ωB97X-D3(BJ) predicts that gaseous SeH(OiPr)⁺ (doublet, cation of: hydrido(isopropoxo)selenium) (remark: the ion is at best metastable) has a Se Hirshfeld charge of 0.58 e, a Hirshfeld charge of the monatomic H ligand on the Se center of 0.12 e, a Hirshfeld charge on the isopropoxide ligand of 0.30 e, a Hirshfeld spin on Se of 0.65, a Hirshfeld spin density on the terminal H of the central Se atom of 0.01 and a Hirshfeld spin population of the OiPr group of 0.34.
r2SCAN+rVV10 gives Al ad-cluster of 4 atoms on Ta(110) (minimum-energy surface-parallel geometry) a d$_{min}$(Al-Al) in the cluster of 2.69 Å, a closest contact with a surface Ta atom of 2.68 Å, a sum of the Bader charges of the cluster atoms of 0.10 e, a μ$_{spin}$(cluster), Hirshfeld of 0.0 Bohr magnetons and an adhesion energy relative to the free cluster frozen in its supported geometry (positive = bound) of 10.85 eV.
r²SCAN gives an O atom (bonded to 2 Ga and 1 Zn; 3.78 Å from the defect) at interstitial H (charge -1; as a hydroxyl; nearest metals Zn at 2.4 Å, In at 2.7 Å, In at 2.8 Å, Ga at 2.8 Å and Ga at 3.0 Å) in amorphous In-Ga-Zn oxide (In:Ga:Zn = 1:3:2) (remark: not checked against measurements; a learned potential made the glass; it may ionize in a larger cell; metals trap two of the electrons, and in HSE06 such forms are almost never as stable as charge +1; without the cell's charged background, about 0.2 eV higher per unit of positive charge; with the core hole its sign may differ) an initial-state O 1s core-level binding energy shift relative to the O average in the defect-free film of 0.21 eV and an O 1s binding energy shift in the initial-state approximation, relative to the same atom without the defect of 0.08 eV.
harmonic transition-state theory on r2SCAN+rVV10//rev-vdW-DF2 predicts that the reaction CH2* → CH* + H* on Mo(321) (remark: the same calculation in rev-vdW-DF2 missed its lab check on barriers) has a log₁₀ of the forward rate constant k$_f$ (s⁻¹) at 200 °C of 9.5, a log₁₀ of the forward rate constant k$_f$ (s⁻¹) at 300 °C of 10.1, a log₁₀ of the forward rate constant k$_f$ (s⁻¹) at 400 °C of 10.5 and a log10 of the reverse rate constant in s⁻¹ at 300 °C, per site at unit coverages of 3.4.
r²SCAN predicts that c-Si (Fd-3m) at a substitutional As doping level of 7.7×10²⁰ cm⁻³ (atomic fraction 1.56%) (neutral dopants in a periodic supercell, undoped r2SCAN lattice parameters, without SOC) (remark: the same calculation in HSE06 missed its lab check) has a m*$_e$,opt of the undoped host in the RBA at matched carrier density of 0.362 m0 and a bare plasma energy for the same number of electrons in the rigid bands of the undoped host of 1.72 eV.
PBE0-D3(BJ)//ωB97X-D3(BJ) predicts that the gas-phase dissociative ionization e⁻ + Rh(MeCp)(CO) → Rh(CO)⁺ + MeCp + 2 e⁻ (remark: not checked against measurements; a ground state's spin is unsure) has a 0 K thermochemical threshold energy of 10.69 eV.
RPBE + dilute-defect thermodynamics with r2SCAN vibrations gives a Si-on-Ni antisite in nickel monosilicide in Pnma (remark: not checked against measurements) a log10 of the equilibrium defect concentration per lattice site at 400 °C in the stoichiometric crystal of -13.4, a lg c$_d$ at thermal equilibrium, 400 °C, +0.2 at.% Ni off stoichiometry, c$_d$ per lattice site of -22.7 and a lg c$_d$ at thermal equilibrium, 400 °C, +0.2 at.% Si off stoichiometry, c$_d$ per lattice site of -2.8.
PBE0-D3(BJ)//ωB97X-D3(BJ) predicts that the gas-phase dissociative ionization e⁻ + Ni(C2H4)(CO) → Ni(C2H4) + CO⁺ + 2 e⁻ (remark: not checked against measurements) has a 0 K thermochemical threshold energy of 16.06 eV.
a collision-limit estimate on ωB97M-V//PBE0-D3(BJ) with Lindemann falloff gives the gas-phase reaction CoF2 → CoF + F (remark: not checked against measurements; spin-contaminated) a log10(k$_{max}$ / s⁻¹) at 300 °C in 100 Pa N$_2$, with k$_{max}$ an upper bound on the rate constant of -35.7.
scalar-relativistic r2SCAN gives an isolated neutral S–Co atom pair (lowest-energy state found, ratio of the interatomic potential to the unscreened nuclear repulsion) (remark: not checked against measurements; r2SCAN's free Co atom has a configuration that isn't the lowest in CCSD(T)) a Coulomb screening factor for atoms 1.4 Å apart of 0.00108, a Coulomb screening factor for atoms 1.5 Å apart of 0.000222, a Coulomb screening factor for atoms 1.6 Å apart of -0.000390 and a Coulomb screening factor for atoms 1.8 Å apart of -0.00107.
rev-vdW-DF2 gives Ta(C$_2$H$_5$)Br$_4$ adsorbed on the Al-terminated Al$_3$Ta(110) surface a minimum Ta-Ta bond length between adsorbate and surface of 3.06 Å, a smallest bond length between Ta of the adsorbate and Al of the surface of 3.14 Å, a smallest bond length between Br of the adsorbate and Al of the surface of 2.48 Å, a longest Ta–Br bond in the adsorbed species of 2.69 Å, a r(Ta–C) within the adsorbate of 2.33 Å and an intra-adsorbate C–C bond length of 1.53 Å.
r2SCAN+rVV10 predicts that the band of the Si-C stretch of CH3 bonded to Si (mixed with the wag of SiH2 bonded to C and Si; one mode per cell) at the reacting site after the step SiH3CH3(g) → SiH2CH3* + H* (at an adatom and the nearest rest atom (bare Si and bare Si)) on clean Si(111)-2×2 with adatoms (in-plane cell area of 1.5 nm²) (remark: the product may have lower forms) has a d$_{avg}$ of the bonds involved in the stretching mode of 1.871 Å, a bond-parallel Cartesian force constant k$_∥$ between the two bonded atoms of 14.2 eV/Å² and a band composition (share of the assigned motion) of 61 %.
B2GP-PLYP-D3(BJ)//ωB97X-D3(BJ) gives gaseous Mg(vinyl)Cl (name: chloro(vinyl)magnesium) (remark: not checked against measurements) a VIE of 9.93 eV, an adiabatic ionization energy (AIE) of 8.98 eV, an adiabatic electron affinity of 0.62 eV and a vertical detachment energy of the anion of 1.29 eV.
ωB97X-D3(BJ) predicts that gaseous SnH3I⁻ (doublet, anion of: trihydridoiodotin) has a Sn Hirshfeld charge of -0.01 e, a least positive hydrogen partial atomic charge (Hirshfeld) of -0.17 e, a most positive H net atomic charge by Hirshfeld partitioning of -0.14 e, an I Hirshfeld charge of -0.54 e, a Hirshfeld spin on Sn of 0.55 and a minimum Hirshfeld atomic spin population ρ$_s$(H) of 0.03.
LAK on r2SCAN geometries predicts that an In atom (bonded to 6 O; 2.87 Å from the defect) at interstitial H (charge -1; as a hydroxyl; nearest metals In at 2.9 Å, In at 2.9 Å, In at 2.9 Å, In at 3.0 Å and In at 3.0 Å) in non-crystalline In$_2$O$_3$ (remark: such values missed their lab check, which had only other elements; a learned potential made the glass; it may ionize in a larger cell; metals trap two of the electrons, and in HSE06 such forms are almost never as stable as charge +1; includes a lasting rearrangement of the glass) has a ¹¹⁵In quadrupolar coupling constant C_Q of 210 MHz.
optB88-vdW//rev-vdW-DF2 gives the reaction AlH(Me-amd)* → Al(Me-amd)* + H* on Ir(111) (Me-amd: N,N'-dimethylacetamidinate) (remark: this method puts whole depositions too far uphill; a bond is so stretched that an adsorbate may be little more than its pieces) a surface reaction energy ΔE, each adsorbate in its own cell of 0.08 eV.
DD-PBE0 predicts that one added water molecule (whole or as two hydroxyls) in amorphous InGaZnO4 (at a site beside a void where it rests at charge 0 as two hydroxyls, with O bonded to Ga at 1.83 Å, Zn at 1.92 Å, and O bonded to Ga at 1.91 Å, In at 2.11 Å) (remark: a learned potential made the glass; not checked against measurements, and a related check on crystals missed; one site in one model; includes a lasting rearrangement of the glass) has an energy of the hydroxyl pair with respect to the undissociated molecule of -0.66 eV.
r2SCAN-D4/SMD//B3LYP-D4 with no outer waters predicts that the aqueous conversion of [Ta(SO4)(OH)3(H2O)2] (distorted octahedral, singlet, ligand bound by 1 sulfuryl O) to [Ta(SO4)(OH)3(H2O)] (octahedral, singlet, ligand bound by 2 sulfuryl O) (balanced by liquid water; ligand, in any protonation state: sulfate) (remark: not checked against measurements) has a change in standard Gibbs free energy at 25 °C of 10.2 kJ/mol.
ωB97X-D3(BJ) predicts that gaseous HNSi⁻ (doublet, anion of: iminosilylene) (remark: more diffuse functions might bind the anion more; the ion is at best metastable) has an ω$_{harm}$ (mode 1 of 3, numbered by increasing wavenumber) of 592 cm^-1, an ω$_{harm}$ (mode 2 of 3, numbered by increasing wavenumber) of 1015 cm^-1 and an ω$_{harm}$ (mode 3 of 3, numbered by increasing wavenumber) of 3540 cm^-1.
optB88-vdW//rev-vdW-DF2 gives the reaction O2* → 2 O* on Si-terminated MnP-type RhSi(011) (axes b < a < c) (remark: the same calculation in rev-vdW-DF2 missed its lab check; it probably has a faster way to split; the top lies below the separated reactants or products) a reaction barrier measured from the adsorbed reactant of -0.01 eV and a transition-state energy referenced to the vapor-phase reactant of -2.40 eV.
r²SCAN gives substitutional N on the O site in amorphous In-Zn-O (In:Zn = 1:5) (O site with bond lengths of 2.08, 2.08 Å (O–Zn) and 2.20, 2.31 Å (O–In) before defect formation, ε$_F$ at the CBM, μ = ½E(N$_2$) and ½E(O$_2$)) (remark: a learned potential made the glass; not checked against measurements, and a related check on crystals missed; one site in one model) a defect formation energy, q = +1 of 5.10 eV and a defect formation energy, q = -1 of 4.11 eV.
ωB97M-V/SMD//B3LYP-D4 with 12 explicit outer waters predicts that the aqueous species Ru(C$_3$H$_4$N$_2$)(H$_2$O)$_5$³⁺ (octahedral, doublet, ligand bound by 1 ring N, protonated at ring N; ligand, in any protonation state: imidazole) has a total intrinsic atomic orbital (IAO) charge on the outer waters of 0.78 e.
r2SCAN+rVV10 predicts that the band of the rock of CH3 bonded to Ga (3 modes per cell) at the reacting site after the step O-H* + GaMe3 → O-GaMe2* + CH4 on α-cristobalite SiO2(101) with 4.9 single silanols per nm² (1.6 nm² cell) (remark: not checked against measurements; the product may have lower forms) has an infrared intensity per cell for polarization perpendicular to the surface of 55 km/mol.
optB88-vdW//rev-vdW-DF2 predicts that Co(tmeda)Cl adsorbed on Co/Si-terminated CoSi(100) precovered with 15.4 Si per nm² (1.56 nm² cell, tmeda: tetramethylethylenediamine) (remark: the same calculation in rev-vdW-DF2 missed its lab check on clean surfaces; the surface itself rearranges; an adsorbed state may be short-lived; the layer is metastable; it binds differently on the clean surface) has a change in adsorption energy relative to the clean surface (positive = weaker binding) of 0.29 eV.